Within PBEsol on HSE06 geometries, interstitial O in β-Si3N4 in P63/m (charge -1, spin 1/2, about Cs symmetry, nucleus: N with 3 Si at 1.73 to 1.74 Å, 2.94 Å from the atom with the most spin, mean of 2 alike) (remark: this charge is never the stable one) is found to have an isotropic ¹⁴N hfcc of -0.85 MHz, an axial part b of the ¹⁴N hyperfine interaction (A∥ = a_iso + 2b) of 0.18 MHz, a quadrupolar coupling constant CQ for nitrogen-14 of -2.38 MHz and a local spin population from Voronoi analysis of 0.001 electrons.
perovskite-type SrTiO3 co-doped on the Ti sublattice with 1 Al and 1 Nb per 8 formula units (configuration: lowest-energy found, stress: none, space group: Pm, axes: pseudocubic (a ≤ b ≤ c)) was studied in LDA (remark: the same calculation in PBEsol on the r2SCAN+rVV10 structure missed its lab check), where its ion-clamped dielectric constant in the a direction equals 5.85, its clamped-ion permittivity along the b axis equals 5.85 and its electronic (ion-clamped) permittivity along c equals 5.95.
Within r2SCAN-D4//ωB97X-D3(BJ), the gas-phase dissociative electron attachment e⁻ + PMe2(iPr) → PMe2 + iPr⁻ (remark: not checked against measurements) is found to have a thermodynamic energy threshold E_thr at 0 K of 2.97 eV.
Within RPBE//rev-vdW-DF2, H atom transfer from adsorbed CHOH to the Si-terminated CoSi2(111) surface, leaving COH* (remark: not checked against measurements) is found to have a reaction energy with each species adsorbed separately of 0.30 eV.
Within binary-encounter-Bethe (BEB) theory on Hartree-Fock orbitals with an ωB97M-V threshold, gaseous AlMe2(SMe) (name: (methanethiolato)dimethylaluminium) (remark: not checked against measurements) is found to have an ionization rate constant Kiz for Maxwellian electrons at Te = 2 eV of 5.3e-16 m³/s, an ionization rate constant Kiz for Maxwellian electrons at Te = 3 eV of 3.9e-15 m³/s, an ionization rate constant Kiz for Maxwellian electrons at Te = 5 eV of 2.4e-14 m³/s and an ionization rate constant Kiz for Maxwellian electrons at Te = 10 eV of 1.2e-13 m³/s.
Within LAK on r2SCAN geometries, an O atom (bonded to 1 In, 1 Ga and 1 Zn; 3.11 Å from the defect) at interstitial H (charge -1; as H on metal; nearest metals Zn at 1.7 Å, Ga at 1.7 Å, Zn at 2.7 Å, Ga at 3.2 Å and Ga at 3.2 Å) in amorphous InGaZnO4 (remark: such values missed their lab check; a learned potential made the glass; usually not the lowest form at this charge) is found to have a ¹⁷O C_Q of 4.48 MHz.
The reaction Si-H* + SiH3Cl → Si-Cl* + SiH4 on Si(100)-(2×1), with one H on each dimer atom (1.18 nm² cell, gas at 10 Pa) was studied in transition-state theory on rev-vdW-DF2//r2SCAN+rVV10 (remark: this method missed its lab check on sticking probabilities), where its Arrhenius parameter Ea for the rate constant from the adsorbed state at 250 °C equals 1.58 eV, its log10 of the first-order rate constant for reaction of the adsorbed species, in s⁻¹, at 250 °C equals -2.4, its log10(k_−1/s⁻¹) for the reverse step at 250 °C equals -3.5 and its log10 of the reaction probability per surface collision at 250 °C equals -16.3.
Within ωB97M-V/SMD//B3LYP-D4 with no outer waters, the aqueous conversion of [MoOCl2(OH)2(H2O)]⁻ (distorted octahedral, doublet) to [MoOCl2(OH)2]⁻ (trigonal bipyramidal, doublet) (equation balanced using liquid H2O) (remark: not checked against measurements) is found to have a standard Gibbs energy change at 25 °C of -5.2 kJ/mol.
Within r2SCAN+rVV10, one CO2 molecule in amorphous SiO2 (at one cell's bottleneck, in a ring of 8 Si and 8 O atoms, centred 2.31 Å from the nearest atom of the undisturbed glass, closest contact C to O 2.62 Å) (remark: a learned potential made the glass) is found to have a hop length d over the migration barrier of 3.1 Å, a maximum host-atom displacement between the endpoints of the migration step of 0.4 Å, a single-hop migration barrier from the shallower site (coarser settings) of 0.16 eV and a barrier height of that single hop above the lower of its two minima, at coarser numerical settings of 0.47 eV.
Within DLPNO-CCSD(T)/CBS//B3LYP-D4 plus ωB97M-V/SMD solvation, the aqueous cleavage of the Si-C bond of Si(OH)F2-CH3 (a cluster model of a low-k organosilicate) by water (3 further explicit waters, in pure water, associative path) (remark: this method missed its lab check) is found to have an activation free energy at 25 °C (largest rise from the reactants or any earlier minimum) of 177.2 kJ/mol and a decadic logarithm of the Eyring–Polanyi rate per bond in s⁻¹ at 25 °C in neat water of -18.2.
an isolated pair of neutral V and Lu atoms (lowest electronic state found, head-on collision, by centre-of-mass energy) was studied in scalar-relativistic LDA (remark: not checked against measurements), where its r_min(E = 1 eV) equals 1.691 Å, its r_min(E = 3 eV) equals 1.606 Å, its r_min(E = 10 eV) equals 1.454 Å, its r_min(E = 30 eV) equals 1.270 Å, its r_min(E = 100 eV) equals 1.034 Å and its r_min(E = 300 eV) equals 0.827 Å.
an excess Au atom in non-crystalline TiN (initially placed in the largest voids and relaxed, averaged over sites) was studied in RPBE on r2SCAN geometries (remark: not checked against measurements; a learned potential made the glass; the glass settled further at some sites), where its solution energy relative to bulk Au equals 1.48 eV.
Within CCSD(T)//ωB97X-D3(BJ), the Cl⁻ + YCl2(C2H4)⁺ ion-pair channel of gas-phase YCl3(C2H4) under electron impact (remark: not checked against measurements) is found to have a thermodynamic energy threshold E_thr at 0 K of 7.92 eV.
Ni on Sn's site in rutile SnO2 in P42/mnm (neutral, averaged over directions) was studied in PBEsol (partly with r2SCAN force constants) + T-matrix and Boltzmann transport (remark: the same calculation in r2SCAN missed its lab check), where its κL at 300 K with 1 × 10¹⁷ defects/cm³ equals 38.4 W/m·K, its 300 K lattice thermal conductivity at a defect density of 1E18 cm-3 equals 38.3 W/m·K, its lattice thermal conductivity at 300 K for a defect concentration of 1 × 10¹⁹ cm⁻³ equals 37.4 W/m·K, its κL at 300 K with 1 × 10²⁰ defects/cm³ equals 31.4 W/m·K and its phonon thermal conductivity at 300 K and a defect density of 1 × 10²¹ cm⁻³ equals 17.5 W/m·K.
Intact adsorbed AlMe2Cl on 4H-SiC(0001), with one OH on each top Si atom (coverage 1.02 per nm²) was studied in r2SCAN on r2SCAN+rVV10 geometries (remark: an idealized termination), where its change in the vacuum energy level from the adsorbate-free to the adsorbate-covered surface equals 0.91 eV.
Within PBEsol on HSE06 geometries, the model's 4 O atoms bonded to two Hf and one La in the amorphous HfO2 in a stack of amorphous La2O3 on amorphous HfO2 (remark: atoms' shifts narrowly missed their lab check; one small model of the interface; includes this model's interface dipole) is found to have an average initial-state binding-energy shift ΔEB of the O 1s level from its mean in the interior of the amorphous La2O3 of 0.79 eV, a lowest initial-state O 1s BE shift with respect to the average line position inside the a-La2O3 of 0.67 eV and a highest initial-state O 1s binding energy shift with respect to the average inside the a-La2O3 of 1.01 eV.
the gas-phase dissociation Ga(NEtMe)2 → Ga(NEtMe) + NEtMe was studied in ωB97M-V//ωB97X-D3(BJ) (remark: not checked against measurements), where its bond dissociation energy D_0 equals 0.94 eV.
A suspended 1.17 nm diameter [100]-oriented nanowire of IrAl intermetallic in No. 221 (24 atoms per unit cell, composition Al12Ir12, T = 300 K, transport along the wire axis, projected onto atomic spheres) was studied in r2SCAN, where its fraction of the ballistic conductance carried by undercoordinated atoms equals 74.0 %.
the aqueous-phase deprotonation [Zn(NH3)2(H2O)4]²⁺ → [Zn(NH3)2(OH)(H2O)2]⁺ + H⁺ + H2O was studied in PBE0-D3(BJ)/SMD//B3LYP-D4 with 12 explicit outer waters (remark: the same calculation in ωB97M-V/SMD missed its lab check; the method's mean absolute error on like measurements is 2.2 log units), where its acidity constant pK_a at 25 °C equals 7.7.
a free-standing (011) film of 8 cation layers cut from polar orthorhombic (Pca21) ZrO2 (polar axis c, with 1 × (O replaced by 2 F) on each face per 38 Å² cell, faces named by its polarization as cut) was studied in r2SCAN+rVV10 (remark: not checked against measurements; the film left that phase as it relaxed, and what it became depends on the search), where its average Bader charge on the cations of cation plane 7, counting from the surface with positive polarization charge equals 2.69 e and its average Bader charge on the cations of cation plane 8, counting from the surface with positive polarization charge equals 2.66 e.
the gas-phase dissociative electron attachment e⁻ + TaCl2(OMe) → TaCl(OMe) + Cl⁻ was studied in CCSD(T)//ωB97X-D3(BJ) (remark: not checked against measurements; a ground state's spin is unsure), where its thermodynamic energy threshold E_thr at 0 K equals 1.16 eV.
Within rev-vdW-DF2, AlH(CH3) adsorbed on Al-terminated θ-CuAl2(001) precovered with 15.7 Al per nm² (1.46 nm² cell) (remark: this method missed its lab check on clean surfaces) is found to have a ΔEf vs. Al(s) and CH4(g) of 0.17 eV and an adsorption energy penalty vs. the clean surface (positive = weaker binding) of 0.17 eV.
single Ir atom on free-standing ML 1T-HfSe2 with a top-bottom Se vacancy pair at the shortest possible separation was studied in HSE06+rVV10 on r2SCAN+rVV10 geometries (remark: the same calculation in r2SCAN+rVV10 missed its lab check; the empty opening is metastable), where its adsorption energy at the most stable site, relative to the isolated atom (positive = bound) equals 8.37 eV, its saddle-point energy for passing through, measured from the free-atom limit equals -6.79 eV, its relative energy of the deepest site (zero: adatom on pristine sheet) equals -3.59 eV and its energy change from an adatom on the pristine sheet to the transition state for crossing the sheet equals -2.01 eV.
the gas-phase reaction Al(CH3CH(CH2)CH3)2(MeCp) → Al(CH3CH(CH2)CH3)(MeCp)(CH3) + CH3CHCH2 was studied in transition-state theory on ωB97M-V//PBE0-D3(BJ) with Lindemann falloff (remark: this method missed its lab check on main-group rates; a bond opens before this saddle, over an unknown barrier), where its decadic logarithm of the maximum rate coefficient in s⁻¹ at 300 °C in 100 Pa of N2 equals -3.8.